Relaxed structures from a DFT study of B on Ga's site at the Ga core of the 90° Shockley partial in GaSb (F-43m)

They can include metastable forms and reference structures, such as a clean host or a free molecule. Learned potentials proposed many of the starting structures, and made any amorphous part.

Carriers that the clean core traps (288 Ga and 288 Sb atoms, charge +2), relaxed in r2SCAN:
576
Lattice="21.2393 -21.3152 0.0118 23.7565 21.3152 -0.032 0 0 17.3492" pbc="T T T"
Sb 22.122 -18.208 0.021
Ga 24.594 -17.305 0.024
Sb 24.484 -14.65 0.014
Sb 16.973 -14.644 0.014
Ga 19.482 -13.756 0.017
Ga 26.946 -13.713 0.008
Sb 11.88 -11.107 0.024
Sb 19.444 -11.094 0.009
Sb 26.917 -11.073 0
Ga 21.951 -10.211 0.005
Sb 21.985 -7.551 0.001
Ga 24.492 -6.657 -0.003
Ga 31.918 -6.699 0.011
Ga 9.32 -6.621 0.021
Sb 24.612 -3.996 -0.007
Sb 31.968 -4.049 0.01
Sb 9.241 -3.946 0.028
Ga 4.155 -3.105 0.026
Ga 1.239 0.45 0.045
Ga 15.545 0.699 0.016
Sb 8.254 3.122 -0.001
Sb 22.855 3.107 -0.014
Sb 38.351 3.058 0.007
Ga 25.383 4.018 -0.011
Ga 40.847 4.012 -0.006
Sb 33.096 6.599 0.023
Sb 18.051 6.689 -0.011
Sb 25.501 6.673 -0.007
Ga 35.628 7.512 -0.004
Ga 20.547 7.561 -0.013
Ga 28.026 7.552 -0.001
Sb 20.57 10.208 -0.005
Sb 28.067 10.216 -0.002
Ga 15.61 11.052 0.019
Ga 23.06 11.106 -0.011
Ga 30.587 11.1 0.014
Sb 23.025 13.762 -0.011
Sb 30.568 13.774 0
Ga 18.057 14.574 -0.018
Ga 25.518 14.654 -0.01
Sb 25.416 17.312 -0.014
Ga 20.407 18.18 -0.015
Sb 3.79 -0.449 0.122
Ga 8.725 0.469 0.123
Ga 33.074 3.906 0.068
Sb 15.585 13.685 0.063
Ga 34.469 -3.261 0.186
Sb 34.99 -0.683 0.694
Ga 11.97 0.724 1.849
Sb 37.627 -0.66 1.919
Sb 13.21 -3.908 2.035
Sb 30.62 -11.079 2.144
Ga 13.164 -6.599 2.11
Ga 15.821 -3.125 2.126
Sb 31.106 -0.499 2.116
Sb 23.733 -0.448 2.14
Ga 18.838 0.455 2.148
Ga 26.285 0.464 2.084
Ga 42.518 0.469 2.144
Sb 26.635 3.108 2.144
Sb 11.774 3.314 2.098
Ga 7.02 4.069 2.146
Ga 9.398 7.615 2.105
Sb 18.389 -18.196 2.183
Ga 20.877 -17.296 2.188
Sb 20.751 -14.644 2.181
Sb 28.181 -14.611 2.162
Ga 15.656 -13.806 2.183
Ga 23.241 -13.756 2.179
Sb 15.65 -11.117 2.175
Sb 23.199 -11.101 2.17
Ga 33.123 -10.28 2.156
Ga 10.619 -10.184 2.197
Ga 18.175 -10.223 2.181
Ga 25.686 -10.201 2.171
Sb 33.114 -7.656 2.16
Sb 25.715 -7.551 2.164
Sb 10.626 -7.487 2.189
Sb 18.215 -7.549 2.183
Ga 20.742 -6.669 2.171
Ga 28.207 -6.668 2.157
Sb 5.465 -3.966 2.202
Sb 20.869 -4.004 2.174
Sb 28.303 -4.014 2.156
Ga 38.008 -3.274 2.167
Ga 30.799 -3.155 2.182
Ga 23.396 -3.098 2.158
Ga 7.973 -3.02 2.234
Sb 16.284 -0.476 2.218
Sb 4.594 3.102 2.182
Sb 19.125 3.103 2.153
Ga 36.935 3.852 2.168
Ga 21.639 4.003 2.151
Ga 29.208 3.967 2.155
Ga 14.276 4.109 2.178
Sb 29.293 6.64 2.159
Sb 36.884 6.561 2.158
Sb 14.331 6.733 2.157
Sb 21.756 6.657 2.157
Ga 31.839 7.496 2.205
Ga 16.832 7.55 2.167
Ga 24.259 7.564 2.159
Sb 16.846 10.184 2.182
Sb 24.303 10.222 2.161
Sb 31.864 10.191 2.181
Ga 19.326 11.081 2.165
Ga 26.811 11.116 2.163
Sb 19.29 13.727 2.166
Sb 26.792 13.779 2.162
Ga 21.765 14.631 2.159
Ga 29.301 14.682 2.17
Sb 21.656 17.284 2.151
Ga 24.125 18.19 2.151
Sb 23.783 20.849 2.166
Ga 35.589 -6.814 2.272
Ga 5.111 0.465 2.263
Sb 34.288 3.007 2.29
Sb 35.563 -4.185 2.373
Sb 7.726 -0.349 2.435
Ga 33.551 0.442 2.609
Sb 12.636 -0.457 4.106
Sb 41.234 -0.468 4.249
Ga 29.875 0.448 4.235
Ga 38.658 0.448 4.202
Sb 16.97 -14.658 4.346
Sb 24.477 -14.655 4.349
Ga 19.48 -13.769 4.347
Ga 26.949 -13.759 4.347
Sb 19.447 -11.108 4.342
Sb 26.903 -11.116 4.336
Ga 14.393 -10.181 4.336
Ga 21.954 -10.221 4.339
Ga 29.38 -10.24 4.321
Sb 21.99 -7.561 4.333
Sb 29.379 -7.612 4.325
Sb 14.41 -7.486 4.315
Ga 31.881 -6.847 4.328
Ga 24.491 -6.66 4.33
Ga 16.954 -6.628 4.344
Sb 31.883 -4.231 4.325
Sb 24.61 -4.004 4.322
Ga 12.026 -3.08 4.262
Ga 19.615 -3.096 4.33
Ga 27.114 -3.105 4.319
Sb 27.386 -0.453 4.292
Ga 1.259 0.458 4.332
Ga 22.51 0.457 4.322
Sb 15.438 3.124 4.311
Sb 22.855 3.104 4.316
Sb 38.32 3.09 4.321
Ga 17.938 4 4.33
Ga 25.389 4.007 4.311
Ga 40.843 3.998 4.311
Ga 10.598 4.197 4.333
Sb 18.031 6.647 4.335
Sb 25.509 6.67 4.32
Sb 10.63 6.803 4.279
Ga 20.525 7.538 4.326
Ga 35.629 7.495 4.338
Ga 13.123 7.606 4.333
Ga 28.035 7.557 4.322
Sb 13.12 10.227 4.333
Sb 20.56 10.187 4.328
Sb 28.083 10.229 4.326
Ga 23.048 11.094 4.33
Ga 30.607 11.13 4.339
Sb 23.014 13.749 4.328
Sb 30.611 13.818 4.334
Ga 18.057 14.595 4.344
Ga 25.505 14.641 4.327
Sb 25.391 17.296 4.321
Ga 20.415 18.197 4.315
Sb 22.127 -18.207 4.355
Ga 24.598 -17.303 4.363
Sb 11.88 -11.12 4.359
Ga 9.377 -6.533 4.369
Sb 39.222 -4.074 4.36
Sb 17.041 -3.949 4.353
Sb 9.377 -3.822 4.378
Ga 4.12 -3.117 4.358
Sb 3.775 -0.457 4.36
Sb 19.939 -0.443 4.374
Ga 15.124 0.486 4.395
Sb 30.434 3.062 4.352
Sb 8.173 3.235 4.359
Sb 33.09 6.587 4.406
Ga 15.62 11.037 4.361
Sb 15.605 13.661 4.402
Ga 34.293 -3.289 4.538
Ga 33.058 3.892 4.465
Ga 8.781 0.677 4.74
Sb 33.806 -0.696 5.064
Ga 11.021 0.677 5.834
Sb 31.154 -0.671 6.254
Sb 37.674 -0.507 6.436
Ga 42.5 0.452 6.423
Sb 11.806 3.166 6.408
Sb 18.361 -18.21 6.517
Ga 20.856 -17.313 6.522
Sb 20.738 -14.658 6.519
Sb 28.175 -14.604 6.534
Ga 15.705 -13.754 6.515
Ga 23.231 -13.769 6.519
Sb 15.675 -11.084 6.5
Sb 23.188 -11.114 6.511
Sb 30.62 -11.074 6.495
Ga 10.62 -10.187 6.528
Ga 18.195 -10.207 6.505
Ga 25.675 -10.219 6.503
Ga 33.115 -10.248 6.515
Sb 25.697 -7.57 6.5
Sb 33.111 -7.623 6.524
Sb 10.628 -7.491 6.532
Sb 18.23 -7.542 6.495
Ga 20.753 -6.663 6.496
Ga 28.188 -6.704 6.495
Ga 13.164 -6.586 6.507
Sb 28.254 -4.063 6.495
Sb 5.421 -4.012 6.52
Sb 20.876 -4.003 6.484
Sb 13.211 -3.893 6.51
Ga 30.745 -3.271 6.473
Ga 37.968 -3.171 6.509
Ga 7.908 -3.057 6.532
Ga 23.402 -3.1 6.487
Ga 15.8 -3.025 6.543
Sb 23.732 -0.451 6.481
Ga 26.247 0.48 6.472
Sb 4.577 3.113 6.529
Sb 19.125 3.09 6.497
Sb 26.61 3.121 6.49
Ga 14.284 4.037 6.489
Ga 21.638 3.993 6.486
Ga 29.165 4.003 6.488
Ga 37.042 3.981 6.528
Sb 36.951 6.649 6.505
Sb 14.326 6.676 6.484
Sb 21.754 6.651 6.493
Sb 29.276 6.666 6.501
Ga 16.816 7.536 6.507
Ga 24.259 7.548 6.49
Ga 31.815 7.536 6.541
Ga 9.401 7.614 6.471
Sb 16.843 10.174 6.527
Sb 24.299 10.206 6.495
Sb 31.856 10.216 6.517
Ga 19.328 11.062 6.499
Ga 26.805 11.092 6.496
Sb 19.302 13.706 6.497
Sb 26.773 13.754 6.495
Ga 21.767 14.643 6.495
Ga 29.277 14.643 6.498
Sb 21.661 17.3 6.489
Ga 24.133 18.204 6.491
Sb 23.812 20.866 6.47
Ga 35.598 -6.8 6.576
Sb 35.571 -4.171 6.645
Sb 7.323 -0.44 6.642
Ga 4.845 0.454 6.58
Ga 18.67 0.453 6.555
Sb 34.521 3.057 6.635
Ga 7.011 4.078 6.553
Sb 16.064 -0.361 6.711
Ga 35.245 0.487 6.944
Sb 11.034 -0.425 8.286
Ga 30.138 0.452 8.532
Sb 14.446 -7.531 8.649
Ga 11.7 -3.023 8.572
Sb 20.016 -0.466 8.639
Sb 27.549 -0.454 8.573
Sb 41.4 -0.469 8.634
Ga 38.914 0.432 8.556
Ga 22.528 0.46 8.635
Sb 30.47 3.092 8.629
Ga 10.666 4.109 8.59
Sb 10.638 6.732 8.618
Ga 13.121 7.573 8.649
Sb 22.11 -18.211 8.697
Ga 24.579 -17.306 8.701
Sb 24.479 -14.651 8.691
Sb 16.974 -14.646 8.689
Ga 19.483 -13.759 8.689
Ga 26.941 -13.712 8.688
Sb 11.88 -11.108 8.7
Sb 19.445 -11.097 8.679
Sb 26.914 -11.072 8.678
Ga 14.404 -10.21 8.674
Ga 21.952 -10.211 8.678
Ga 29.399 -10.187 8.661
Sb 21.986 -7.551 8.67
Sb 29.423 -7.547 8.668
Ga 16.982 -6.66 8.666
Ga 24.491 -6.656 8.668
Ga 31.918 -6.698 8.685
Ga 9.299 -6.637 8.7
Sb 39.214 -4.101 8.654
Sb 9.205 -3.971 8.707
Sb 17.106 -3.996 8.653
Sb 24.611 -3.995 8.66
Sb 31.969 -4.048 8.685
Ga 4.144 -3.108 8.703
Ga 19.656 -3.114 8.658
Ga 27.121 -3.093 8.658
Ga 1.227 0.448 8.722
Sb 8.257 3.112 8.677
Sb 22.856 3.105 8.657
Sb 38.352 3.057 8.682
Sb 15.52 3.238 8.668
Ga 33.073 3.906 8.741
Ga 25.381 4.014 8.66
Ga 40.848 4.011 8.67
Ga 17.998 4.066 8.662
Sb 33.096 6.599 8.698
Sb 18.068 6.695 8.671
Sb 25.498 6.669 8.666
Ga 28.022 7.546 8.673
Ga 35.627 7.512 8.671
Ga 20.554 7.571 8.664
Sb 13.123 10.195 8.654
Sb 20.576 10.215 8.671
Sb 28.061 10.209 8.672
Ga 15.609 11.054 8.695
Ga 23.063 11.11 8.664
Ga 30.579 11.089 8.689
Sb 15.586 13.687 8.738
Sb 23.024 13.764 8.664
Sb 30.552 13.758 8.676
Ga 18.058 14.576 8.657
Ga 25.516 14.654 8.665
Sb 25.408 17.31 8.662
Ga 20.41 18.181 8.661
Sb 3.769 -0.453 8.795
Ga 8.566 0.434 8.792
Ga 34.47 -3.26 8.86
Ga 14.932 0.683 8.982
Sb 34.991 -0.682 9.37
Ga 12.658 0.679 10.028
Sb 37.63 -0.659 10.594
Sb 13.228 -3.869 10.686
Ga 26.295 0.465 10.748
Sb 11.875 3.167 10.712
Sb 28.181 -14.618 10.836
Sb 15.651 -11.119 10.85
Sb 23.197 -11.1 10.846
Sb 30.619 -11.081 10.818
Ga 33.12 -10.275 10.829
Ga 18.176 -10.226 10.849
Ga 25.684 -10.198 10.847
Sb 33.113 -7.653 10.835
Sb 18.219 -7.555 10.844
Sb 25.712 -7.547 10.839
Ga 20.744 -6.671 10.84
Ga 28.203 -6.661 10.833
Ga 13.171 -6.563 10.776
Sb 20.874 -4.007 10.835
Sb 28.299 -4.008 10.83
Ga 38.009 -3.274 10.842
Ga 15.855 -3.059 10.796
Ga 23.4 -3.097 10.827
Sb 31.1 -0.497 10.788
Sb 16.43 -0.444 10.842
Sb 23.752 -0.449 10.789
Ga 18.917 0.453 10.835
Ga 42.525 0.469 10.827
Sb 19.157 3.105 10.826
Sb 26.637 3.11 10.816
Ga 36.935 3.852 10.843
Ga 21.653 4.008 10.829
Ga 29.209 3.969 10.829
Ga 7.013 4.059 10.806
Ga 14.281 4.167 10.789
Sb 29.295 6.642 10.833
Sb 36.884 6.56 10.833
Sb 21.766 6.661 10.832
Sb 14.353 6.771 10.835
Ga 9.399 7.611 10.773
Ga 16.848 7.573 10.838
Ga 24.265 7.566 10.835
Sb 24.305 10.223 10.836
Ga 19.334 11.093 10.84
Ga 26.81 11.114 10.839
Sb 19.295 13.737 10.841
Sb 26.787 13.776 10.838
Ga 21.769 14.638 10.835
Ga 29.294 14.675 10.847
Sb 21.659 17.289 10.828
Ga 24.127 18.194 10.831
Sb 18.388 -18.198 10.861
Ga 20.875 -17.297 10.867
Sb 20.749 -14.645 10.857
Ga 15.656 -13.807 10.858
Ga 23.238 -13.755 10.855
Ga 10.622 -10.175 10.871
Sb 10.635 -7.476 10.859
Ga 35.589 -6.812 10.947
Sb 5.453 -3.975 10.879
Ga 30.797 -3.154 10.855
Ga 7.957 -3.033 10.918
Ga 5.069 0.459 10.949
Sb 4.584 3.099 10.855
Ga 31.841 7.5 10.88
Sb 16.857 10.201 10.857
Sb 31.867 10.195 10.855
Sb 23.793 20.853 10.856
Sb 35.563 -4.183 11.048
Sb 34.286 3.007 10.965
Sb 7.655 -0.371 11.121
Ga 33.547 0.442 11.281
Sb 12.688 -0.378 12.552
Ga 12.075 -2.98 12.906
Sb 41.233 -0.467 12.927
Ga 29.872 0.449 12.91
Ga 38.657 0.448 12.878
Sb 15.452 3.116 12.92
Ga 10.647 4.141 12.887
Sb 10.644 6.762 12.922
Sb 22.128 -18.207 13.035
Ga 24.599 -17.303 13.036
Sb 16.969 -14.658 13.022
Sb 24.477 -14.655 13.025
Ga 19.479 -13.767 13.022
Ga 26.949 -13.76 13.016
Sb 11.881 -11.116 13.032
Sb 19.446 -11.107 13.016
Sb 26.902 -11.116 13.01
Ga 14.392 -10.174 13.007
Ga 21.952 -10.219 13.014
Ga 29.379 -10.239 12.992
Sb 21.989 -7.56 13.007
Sb 29.377 -7.61 12.999
Sb 14.413 -7.478 12.978
Ga 31.879 -6.846 13.004
Ga 24.489 -6.656 13.005
Ga 16.965 -6.644 13.008
Ga 9.39 -6.512 13.036
Sb 31.881 -4.23 13
Sb 39.222 -4.072 13.036
Sb 17.067 -3.975 12.995
Sb 24.609 -4 12.996
Sb 9.417 -3.798 13.039
Ga 4.124 -3.118 13.039
Ga 19.639 -3.107 13.002
Ga 27.113 -3.101 12.996
Sb 20.062 -0.464 13.015
Sb 27.381 -0.448 12.968
Ga 1.271 0.459 13.031
Ga 15.172 0.46 12.957
Ga 22.592 0.459 12.996
Sb 22.874 3.11 12.994
Sb 30.433 3.063 13.027
Sb 38.319 3.09 12.997
Sb 8.197 3.228 13.009
Ga 17.939 4.001 12.982
Ga 25.401 4.014 12.99
Ga 40.842 3.998 12.988
Sb 18.041 6.65 13.002
Sb 25.517 6.675 12.996
Ga 20.532 7.542 12.997
Ga 35.628 7.498 13.012
Ga 13.118 7.619 12.992
Ga 28.042 7.563 12.998
Sb 13.116 10.236 13.008
Sb 20.564 10.191 13.002
Sb 28.089 10.235 13.001
Ga 15.619 11.04 13.033
Ga 23.051 11.097 13.005
Ga 30.613 11.139 13.013
Sb 23.017 13.752 13.004
Sb 30.623 13.829 13.006
Ga 18.057 14.597 13.019
Ga 25.507 14.643 13.004
Sb 25.395 17.298 13.001
Ga 20.415 18.198 12.992
Sb 3.791 -0.456 13.074
Ga 33.056 3.894 13.14
Sb 33.09 6.589 13.081
Sb 15.605 13.664 13.077
Ga 34.291 -3.289 13.213
Ga 8.767 0.661 13.383
Sb 33.801 -0.695 13.738
Ga 11.085 0.741 14.314
Sb 31.15 -0.67 14.93
Sb 11.799 3.202 15.046
Ga 30.743 -3.271 15.149
Sb 37.669 -0.508 15.109
Ga 42.497 0.454 15.102
Ga 14.273 4.048 15.057
Sb 14.327 6.685 15.142
Ga 9.412 7.6 15.108
Sb 18.362 -18.208 15.194
Ga 20.858 -17.31 15.2
Sb 20.738 -14.655 15.196
Sb 28.183 -14.604 15.201
Ga 15.703 -13.752 15.189
Ga 23.231 -13.768 15.194
Sb 15.673 -11.081 15.172
Sb 23.187 -11.112 15.187
Sb 30.625 -11.085 15.158
Ga 10.624 -10.181 15.201
Ga 18.195 -10.209 15.182
Ga 25.675 -10.217 15.176
Ga 33.115 -10.246 15.192
Sb 25.695 -7.569 15.175
Sb 33.109 -7.622 15.2
Sb 10.637 -7.481 15.199
Sb 18.231 -7.546 15.17
Ga 20.754 -6.668 15.174
Ga 28.187 -6.704 15.171
Ga 13.171 -6.572 15.169
Sb 28.252 -4.062 15.171
Sb 5.442 -4.002 15.195
Sb 20.884 -4.008 15.164
Sb 13.217 -3.874 15.16
Ga 37.965 -3.172 15.183
Ga 7.943 -3.065 15.193
Ga 15.829 -3.116 15.197
Ga 23.41 -3.1 15.168
Sb 16.27 -0.464 15.161
Sb 23.753 -0.452 15.178
Ga 18.838 0.455 15.173
Ga 26.262 0.482 15.162
Sb 4.595 3.117 15.199
Sb 19.133 3.102 15.156
Sb 26.617 3.124 15.17
Ga 21.65 4.002 15.161
Ga 29.169 4.007 15.166
Ga 37.041 3.982 15.203
Ga 7.032 4.079 15.198
Sb 36.95 6.65 15.179
Sb 21.761 6.657 15.166
Sb 29.28 6.67 15.177
Ga 16.819 7.54 15.166
Ga 31.818 7.541 15.217
Ga 24.267 7.554 15.166
Sb 16.844 10.177 15.199
Sb 24.304 10.212 15.17
Sb 31.86 10.222 15.191
Ga 19.329 11.062 15.17
Ga 26.811 11.099 15.171
Sb 19.302 13.706 15.172
Sb 26.783 13.761 15.17
Ga 21.767 14.643 15.17
Ga 29.29 14.652 15.171
Sb 21.662 17.3 15.165
Ga 24.133 18.204 15.168
Sb 23.807 20.865 15.153
Ga 35.597 -6.801 15.251
Sb 35.569 -4.172 15.32
Ga 4.909 0.464 15.281
Sb 34.52 3.058 15.309
Sb 7.415 -0.439 15.358
Ga 35.241 0.486 15.618
Sb 11.332 -0.363 16.911
Ga 38.907 0.432 17.229
Ga 30.14 0.451 17.213
Ga 10.639 4.146 17.219
Ga 14.404 -10.21 17.346
Ga 29.404 -10.196 17.327
Sb 29.425 -7.555 17.339
Sb 14.441 -7.529 17.319
Ga 16.982 -6.676 17.346
Sb 39.211 -4.103 17.328
Sb 17.115 -4.011 17.338
Ga 19.666 -3.122 17.339
Ga 27.122 -3.094 17.337
Ga 11.754 -3.015 17.266
Sb 20.018 -0.473 17.337
Sb 27.553 -0.455 17.262
Sb 41.39 -0.471 17.306
Ga 22.535 0.461 17.328
Sb 30.472 3.092 17.306
Sb 15.444 3.287 17.307
Ga 17.989 4.054 17.327
Sb 10.635 6.76 17.283
Ga 13.126 7.567 17.314
Sb 13.126 10.191 17.329
